compound & system & method & remark & result \\
\hline
SiI* + H* → HI* + Si* on Si-terminated HfSi(210) (axes b < c < a) & - & harmonic transition-state theory on RPBE//rev-vdW-DF2 & the path's real top is probably higher; only an estimate, as no saddle converged & log10 of the forward rate constant in s⁻¹ (200 °C, per site at unit coverages) 1.5; log10 of the forward rate constant in s⁻¹ (300 °C, per site at unit coverages) 3.6; log10 of the forward rate constant in s⁻¹ (400 °C, per site at unit coverages) 5.1; log10 of the backward rate constant in s⁻¹ (300 °C, per site at unit coverages) 10.3 \\
TiN(111), with a full layer of O in the places of the next N, and H on one O in three & F atom (in HF, which has no bond to the surface; bonded to H; donating an H bond to O) of reacted hexafluorobutadiene (split into C4HF5 (with H from the slab, with no bond to the surface) and HF (with H from the slab, with no bond to the surface)), coverage 1.08 per nm² & r2SCAN ΔSCF on r2SCAN+rVV10 geometries & not checked against measurements; an idealized termination; other products may be lower & core-level F 1s binding-energy shift (relative to F bonded to C in gaseous C4F6, F-C 1.35 Å, after adding the adsorbate-free surface's work function) -4.82 eV; initial-state part of the F 1s shift (relative to F bonded to C in gaseous C4F6, F-C 1.35 Å, after adding the adsorbate-free surface's work function) -3.97 eV; final-state (screening) part of the F 1s shift (relative to F bonded to C in gaseous C4F6, F-C 1.35 Å, after adding the adsorbate-free surface's work function) -0.85 eV \\
glassy Y₂O₃ & one H2 molecule & r2SCAN+rVV10 & not checked against measurements; a learned potential made the glass; for the intact gas, which may also react with the glass; in some cells counted from a lower form of the glass & solution energy at the lowest site (from the free gas, negative if bound, median over 5 cells) 0.01 eV; solution energy at the lowest site with zero-point energy (from the free gas, negative if bound, median over 5 cells) 0.17 eV \\
IM3 in the aqueous-phase reaction of OH⁻ with the Si-N bond of Si(OH)₃-NH₂ (Si₃N₄ cluster model) & 2 further explicit waters, etchant at 1 mol/L, associative path; at this point: adduct & ωB97M-V/SMD//B3LYP-D4 & - & Si-N Wiberg bond order (bond to the leaving group) 0.34; intrinsic atomic orbital charge on the central Si 1.82 e; intrinsic atomic orbital charge on the leaving N -0.76 e \\